{"formula": "a-InGaZnO₄ (cooling rate 270 K/ps)", "case": "O atom (neighbours In at 2.05 Å (which has 5 O), In at 2.08 Å (6 O), In at 2.12 Å (6 O); 3.73 Å from the defect) at an O vacancy (charge 0; the missing O was bonded to 2 In and 1 Ga; nearest metals Ga at 1.1 Å, In at 2.0 Å, In at 3.0 Å, Zn at 3.2 Å and In at 3.6 Å), spectrum broadened by 1 eV, photon energies calibrated using the experimental ZnO peak", "xc": "r²SCAN with a full core hole", "remark": "such values missed their lab check; a learned potential made the glass; includes a lasting rearrangement of the glass", "O K-edge XANES onset energy at σ = 0.25 Mb [eV]": 531.06, "intensity-weighted mean energy of the O K-edge absorption (528–548 eV) [eV]": 538.47, "position of the 1st of 5 absorption peaks at the O K edge [eV]": 532.6, "energy position of oxygen K-edge XANES peak 2 of 5 [eV]": 534.3, "O K-edge absorption peak energy (3rd of 5 peaks) [eV]": 538.3, "O K-edge NEXAFS peak position (4th of 5) [eV]": 540.0}